{"formula": "first intermediate in the aqueous cleavage of the Si-N bond of Si(NH2)F2-NH2 (a cluster model of silicon nitride) by HF with H3O⁺", "case": "3 further explicit waters, etchant at 1 mol/L, its parts already together, associative path; at this point: adduct", "xc": "B3LYP-D4/C-PCM", "internuclear distance of the scissile Si–N bond to the leaving group [Å]": 1.736}
{"formula": "HfF4 in the amorphous phase", "case": "reaction Hf(NMe2)* + F* + HNMe2(g) → Hf(NMe2)2* + HF(g) at a top Hf atom (originally bonded to 6 F), cell area 1.39 nm²", "xc": "rev-vdW-DF2//r²SCAN+rVV10", "remark": "not checked against measurements; one site of one small amorphous model", "reaction energy of the ligand's uptake [eV]": 1.15}
{"formula": "Pd2Al3", "sg": "P-3m1, No. 164", "case": "V_PdV_Al", "xc": "DFT (r2SCAN)", "remark": "not checked against measurements; a lower path may exist", "pressure derivative of the migration enthalpy, ∂Hm/∂p, for jumps within the basal plane [Å3]": -7.3, "magnitude of the imaginary frequency at the saddle point for basal-plane migration [THz]": 2.5}
{"formula": "hafnium oxide", "sg": "Pca2_1, No. 29", "case": "O self-interstitial adjacent to H at an interstitial site (O_{i}–H_{i}), charge 0, spin 1/2, about C1 symmetry, nucleus: Hf with 7 O at 2.09 to 2.21 Å, 3.6 Å from the atom with the most spin", "xc": "PBEsol on HSE06 geometries", "remark": "this charge is never the stable one; the electron may be partly the host's own", "spin density integrated over the atom's Voronoi cell [electrons]": 0.004}
{"formula": "bare Ru(0001)", "case": "tetrakis(dimethylamido)hafnium adsorbed on a full inhibitor layer of 3-hexyne (bound by hexyne → C6H9* + ½ H2; 3.2 per nm²), 1.57 nm² cell", "xc": "transition-state theory on optB88-vdW//r²SCAN+rVV10", "remark": "not checked against measurements; with estimated vibrations", "activation energy of non-dissociative desorption at 250 °C (Arrhenius) [eV]": 0.95, "decadic logarithm of the molecular desorption rate constant in s⁻¹ at 150 °C": 7.7, "decadic logarithm of the molecular desorption rate constant in s⁻¹ at 250 °C": 9.9, "decadic logarithm of the molecular desorption rate constant in s⁻¹ at 350 °C": 11.4}
{"formula": "β-Ga2O3", "sg": "C2/m", "case": "C on O's site next to Zn on Ga's site, charge +3, at a 4-fold site of Ga and a 3-fold site of O, C1 symmetry, local vibrational mode: the highest of 3, mainly a stretch of O-C", "xc": "DFT (r2SCAN)", "remark": "its lab check passed, but had no case like this", "change in harmonic wavenumber when the defect's carbon-12 atom is replaced by carbon-13 [cm^-1]": -42.9, "¹⁶O → ¹⁸O isotope shift of the harmonic frequency for an O atom 1.27 Å from the defect C atom [cm^-1]": -16.1}
{"formula": "silicon", "case": "substitutional Au impurity (Au_{Si}), total magnetic moment 1 μB for q = 0 and 0 μB for q = -1", "xc": "hybrid DFT (HSE06)", "remark": "the spin is unsure; such values missed their lab check", "structural relaxation energy of the q = 0 state from the atomic positions of the q = -1 state [eV]": 0.13, "electron–phonon coupling strength (Huang–Rhys factor) in charge state 0, from the geometry of charge state -1": 7.5, "effective harmonic phonon energy of the q = 0 potential energy curve in the 0/-1 configuration coordinate diagram [meV]": 17, "structural relaxation energy of the q = -1 state from the atomic positions of the q = 0 state [eV]": 0.13, "electron–phonon coupling strength (Huang–Rhys factor) in charge state -1, from the geometry of charge state 0": 7.7, "effective harmonic phonon energy of the q = -1 potential energy curve in the 0/-1 configuration coordinate diagram [meV]": 17}
{"formula": "the gas-phase dissociative ionization e⁻ + [InI3]2 → InI3⁺ + InI3 + 2 e⁻", "xc": "PBE0-D3(BJ)//ωB97X-D3(BJ)", "remark": "not checked against measurements", "thermodynamic threshold energy at 0 K [eV]": 10.15}
{"formula": "SiHBr2_ads → SiBr2_ads + H_ads on silicon-terminated NbSi2(10-12)", "xc": "RPBE//rev-vdW-DF2", "remark": "not checked against measurements", "reaction energy E_rxn, non-interacting separate adsorbates [eV]": -0.18}
{"formula": "monoclinic ZrO2", "sg": "P21/c", "case": "Tc on Zr's site, in its lowest form at each charge", "xc": "hybrid DFT (HSE06)", "remark": "not checked against measurements", "(0/1+) thermodynamic transition level above the valence band edge [eV]": 1.97, "d(ET − EV)/dp, +1/0 level [meV/GPa]": 27, "rate of change with pressure of EC − ET for the (+1/0) level [meV/GPa]": -30}
{"formula": "gas-phase dissociative electron attachment e⁻ + thiophene → C4H3S (SMILES [c]1ccsc1) + H⁻", "xc": "ωB97M-V//ωB97X-D3(BJ)", "remark": "not checked against measurements", "thermodynamic threshold energy at 0 K [eV]": 4.21}
{"formula": "polar orthorhombic Hf0.5Zr0.5O2 (space group Pca2₁)", "case": "(111) epitaxial film, biaxial strain of -3%, alloy modelled by one Hf16Zr16O64 SQS, spatially uniform switching via a tetragonal structure", "xc": "r²SCAN+rVV10", "remark": "not checked against measurements; the tetragonal structure is distorted", "activation barrier for ferroelectric switching [meV per formula unit]": 40.1, "spontaneous polarization Ps (half the switched charge along c) [μC/cm²]": 60.0, "out-of-plane Ps [μC/cm²]": 36.2}
{"formula": "CH3CH(CH3)NC(CH3)NC(CH3)CH3 adsorbed at the Ni-terminated (100) face of δ-Ni2Si, with axes b < a < c", "xc": "rev-vdW-DF2", "remark": "this method missed its lab check on binding energies", "harmonic-oscillator adsorption free energy at 10 Pa, 200 °C [eV]": -0.88, "harmonic-oscillator adsorption free energy at 10 Pa, 300 °C [eV]": -0.55, "harmonic-oscillator adsorption free energy at 10 Pa, 400 °C [eV]": -0.23}
{"formula": "one Pb atom on suspended single-layer 1H-WS2 with a vacancy cluster of one W plus its six nearest-neighbour S atoms", "xc": "rev-vdW-DF2 on r²SCAN+rVV10 geometries", "remark": "the same calculation in r2SCAN+rVV10 missed its lab check; the empty opening is metastable", "adsorption energy at the most stable site, relative to the isolated atom (positive = bound) [eV]": 6.98, "most favourable site energy, adatom on the perfect sheet taken as zero [eV]": -5.99}
{"formula": "zinc blende silicon carbide", "case": "C-site N (N_{C}), defects of charge +1 at 1 × 10²⁰ cm⁻³, no scattering by free electrons or holes", "xc": "PBEsol (partly with r²SCAN force constants) + T-matrix and Boltzmann transport", "remark": "the same calculation in r2SCAN missed its lab check on dopants that give free carriers; the defect's scattering is probably a little low; the change in the bonds probably reaches beyond the atoms calculated", "⟨τph-def⁻¹⟩ at 2 THz (IFC perturbation only) [ns⁻¹]": 0.0015, "⟨τph-def⁻¹⟩ at 3 THz (IFC perturbation only) [ns⁻¹]": 0.0097, "⟨τph-def⁻¹⟩ at 4 THz (IFC perturbation only) [ns⁻¹]": 0.041, "⟨τph-def⁻¹⟩ at 6 THz (IFC perturbation only) [ns⁻¹]": 0.36, "⟨τph-def⁻¹⟩ at 8 THz (IFC perturbation only) [ns⁻¹]": 1.9, "⟨τph-def⁻¹⟩ at 12 THz (IFC perturbation only) [ns⁻¹]": 7.3}
{"formula": "amorphous indium-zinc oxide (1:2 In:Zn)", "case": "O atom (bonded to 1 In and 3 Zn; 3.37 Å from the defect) at an O vacancy (charge 0; the missing O was bonded to 2 In and 2 Zn; nearest metals In at 2.0 Å, Zn at 2.0 Å, Zn at 2.1 Å, In at 2.4 Å and Zn at 3.4 Å)", "xc": "LAK on r²SCAN geometries", "remark": "such values missed their lab check; a learned potential made the glass; it may ionize in a larger cell", "¹⁷O quadrupole coupling C_Q (eQV_zz/h) [MHz]": 1.33}
{"formula": "IGZO", "sg": "P2/m, No. 10", "case": "Zn vacancy (V_{Zn}), Ga and Zn ordered in rows, charge -1, spin 1/2, about Cs symmetry, nucleus: In with 6 O at 2.13 to 2.23 Å, 2.21 Å from the atom with the most spin, mean of 2 alike", "xc": "PBEsol on HSE06 geometries", "remark": "this charge is never the stable one; the isotropic part lacks core polarization", "A_iso(¹¹⁵In) [MHz]": -128, "axial hyperfine parameter b for indium-115 (with A∥ = a + 2b) [MHz]": 0.98}
{"formula": "reaction SiH2(OH)-Si(SiH3)3 + HF (Si-Si cleavage, aqueous, Si cluster model)", "case": "3 additional explicit water molecules, 1 M etchant, associative mechanism", "xc": "ωB97M-V/SMD//B3LYP-D4", "remark": "this method missed its lab check", "electronic energy of the pre-reaction complex with respect to the separated reactants [kJ/mol]": -36.8, "electronic energy of the first saddle point (Si–F bond making with 2 H transfers) relative to the separated-reactant asymptote [kJ/mol]": -10.3, "electronic energy of adduct IM1 with respect to the separated reactants [kJ/mol]": -18.1, "electronic energy of the bond-cleaved second intermediate (new substituent at the center) measured from the reactants at infinite separation [kJ/mol]": -21.2, "ΔE(TS3, H transfer) relative to isolated reactants [kJ/mol]": -16.0, "E_elec(PC) rel. to isolated reactants [kJ/mol]": -135.9}
{"formula": "monoclinic HfO2(010) sandwiched between TiN(001) electrodes", "case": "Hf atom (bonded to 5 O at 1.95 to 2.41 Å and 1 N at 2.19 Å; 3.2 Å from the defect's centre; 2.3 Å into the monoclinic HfO2(010) from the electrode's outer plane) at an O vacancy (4.2 Å into the monoclinic HfO2(010) from the electrode's outer plane) in a stack", "xc": "r²SCAN ΔSCF", "remark": "atoms' shifts narrowly missed their lab check; one small model of the interface; the stack has a lower, rebuilt form; atoms move off their sites; a final state screened by an electron from the metal, up to 1 eV under the poorly screened one; the oxide's binding energies are probably too high", "Hf 4f core-level shift relative to the free HfF4 molecule (solid BE from EF, molecular BE from E_vac) [eV]": -8.73}
{"formula": "H_i defect in amorphous In-Ga-Zn oxide, cation ratio In:Ga:Zn = 1:3:6", "case": "sample mean", "xc": "HISS", "remark": "a learned potential made the glass; not checked against measurements; some of its traps are shallow in r2SCAN, and may ionise in a larger cell", "depth of the thermodynamic transition level ε(+1/-1) below the CBM, using the most stable site for each charge [eV]": -0.04}
{"formula": "In-site Hf with added H close to the a-HfO2/a-In2O3 interface", "case": "within non-crystalline In2O3, 3.0 Å from interface no. 1", "xc": "HISS", "remark": "one site in one model; not checked against measurements", "dissociation energy for release of a free H atom, defect charge q = +2 in both initial and final states [eV]": 5.24, "energy required to remove the H atom to a free atom, with the Fermi level at the CBM of amorphous In2O3 [eV]": 3.40}
{"formula": "thermal ALD of MoSi2 on Si-terminated hexagonal MoSi2(10-11) from MoF5, then SiH4, then H2", "case": "doses: 10 Pa for 2 s then 100 Pa for 10 s then 100 Pa for 10 s, with 5 s purges", "xc": "a mean-field microkinetic model on r²SCAN+rVV10//rev-vdW-DF2 (worse than guessing on published processes)", "remark": "this model missed its lab check; some by-products' volatility is assumed; saturation is unsure, as dense layers rebuild the surface; a dose's limit may be the assumed depth at some temperatures; near this end, the outcome rests on a by-product's vapour pressure, which is very unsure", "onset temperature of the ALD window in a scan from 50 to 400 °C [°C]": 200}
{"formula": "MgO", "sg": "Fm-3m", "case": "Y on Mg's site, charge +1, atom: Mg with 6 O at 2.05 to 2.16 Å, 3.1 Å from the defect", "xc": "r²SCAN ΔSCF", "remark": "such values missed their lab check, which had only other elements; the frozen core may make Mg's shifts 10 to 20% too large", "Mg 2p core-level shift (CLS) referenced to the ideal bulk crystal [eV]": 0.50, "Mg 2p initial-state CLS vs. defect-free bulk [eV]": 0.52, "final-state contribution to the Mg 2p core-level shift relative to the perfect crystal [eV]": -0.02}
{"formula": "Mo in fcc Ir at the Σ = 11 symmetric tilt boundary, GB plane (113), rotation axis [1-10]", "case": "0.86 nm² per solute atom", "xc": "DFT (r2SCAN)", "remark": "only its sign was checked against measurements", "free-surface minus interface segregation energy per solute atom (Rice-Wang, negative = embrittling), with the most stable site on either fracture surface [eV]": 0.05, "change in work of separation per area, solute in the most favourable surface site on either side of the fracture [J/m²]": 0.01}